Calculated properties

With r²SCAN+rVV10, we obtain for P21/c monoclinic ZrO2 doped with Ge on 6.25% of cation sites, dopants filling adjacent cation planes in turn, planes normal to b of the polar phase (fully relaxed Zr30Ge2O64 supercell) an average Z*_Born(Ge) of 4.37 e, an average Z*_Born(Zr) of 5.28 e and an average Z*_Born(O) of -2.61 e.
Calculations on monoclinic (P21/c) Hf0.5Zr0.5O2 with Ge on 6.25% of the cation sites (clamped to the polar phase's (111) plane at +2% biaxial strain, in its own lowest orientation, one quasi-random Hf15Zr15Ge2O64 cell) with r²SCAN+rVV10 yield an average Z*_Born(Ge) of 4.46 e, an average Z*_Born(Hf) of 5.19 e, an average Z*_Born(Zr) of 5.28 e and an average Z*_Born(O) of -2.59 e.